Computed values

amorphous In-Ga oxide (In:Ga = 2:1) by DFT (r2SCAN) (remark: a learned potential made the glass) → high-frequency dielectric constant 4.22, density 6.44 g/cm³